Computed values

compound & symmetry & functional & remark & magnetic moment [μB/atom] \\
\hline
Mg3TaO5 & P3 & r²SCAN & - & 0.00 \\
BaBe$_{6}$Si$_{2}$P$_{2}$ & No. 12 & r²SCAN & - & 0.00 \\
SrGa2GeN4 & I-42m & r²SCAN & - & 0.00 \\
HfMo$_{3}$O$_{6}$ & No. 5 & r²SCAN & - & 0.00 \\
YInN$_{2}$ & No. 33 & r²SCAN & - & 0.00 \\
scandium(III) telluride & No. 167 & r²SCAN & - & 0.00 \\
rhombohedral silver bismuth selenide & No. 166 & r2SCAN+rVV10 & - & 0.00 \\
NiB$_{3}$ & No. 74 & r²SCAN & the magnetic order is undecided & 0.05 \\
CuIrO3 & P2/m & r²SCAN & the magnetic order is undecided & 0.02 \\
GeSb$_{2}$Se$_{5}$ & No. 11 & HSE06+D3 & - & 0.00 \\
Sr$_{6}$(O$_{2}$)$_{7}$ & No. 12 & r2SCAN+rVV10 & - & 0.00 \\
MoMn$_{3}$As$_{3}$ & No. 8 & r2SCAN+rVV10 & - & 1.03 \\
KCuTe$_{3}$ & No. 11 & r2SCAN+rVV10 & - & 0.00 \\
Mn$_{2}$VS$_{4}$ & No. 12 & r2SCAN+rVV10 & the magnetic order is undecided & 0.46 \\
Zn$_{2}$MnSnO$_{6}$ & No. 74 & r2SCAN+U+rVV10 & - & 0.00 \\
BaSnSb$_{2}$S$_{6}$ & No. 14 & r2SCAN+rVV10 & - & 0.00 \\
CoInIrS$_{4}$ & No. 74 & r2SCAN+rVV10 & - & 0.00 \\
Fe2Co4AlGe & Amm2 & r²SCAN & - & 1.38 \\
Rh5As2 & Cmcm & r2SCAN+rVV10 & the magnetic order is undecided & 0.02 \\
Ru$_{2}$VO$_{5}$ & No. 9 & r2SCAN+U & - & 0.12 \\
CuCd$_{3}$O$_{4}$ & No. 6 & r2SCAN+U & the magnetic order is undecided & 0.12 \\
LaHfFe$_{2}$ & No. 11 & r²SCAN & the magnetic order is undecided & 0.00 \\
BaCoPtO$_{4}$ & No. 2 & r2SCAN+U & the magnetic order is undecided & 0.21 \\
Cu$_{3}$ZnO$_{4}$ & No. 131 & r²SCAN & - & 0.00 \\
RbN & No. 71 & r²SCAN & - & 0.00 \\
Nb$_{2}$VO$_{7}$ & No. 4 & r2SCAN+U+rVV10 & the magnetic order is undecided & 0.10 \\
MnNb$_{2}$S$_{4}$ & No. 164 & r2SCAN+rVV10 & - & 0.00 \\
NiPd$_{3}$ & No. 194 & r²SCAN & - & 0.52 \\
ZnFeO$_{2}$ & No. 38 & r2SCAN+U & - & 0.00 \\
Mn$_{5}$GeO$_{12}$ & No. 65 & r2SCAN+U & - & 0.00 \\
antiperovskite Mn$_{3}$HgN & - & r²SCAN & - & 0.73 \\
Y2Sc2ZrP3 & P-1 & r2SCAN+rVV10 & - & 0.00 \\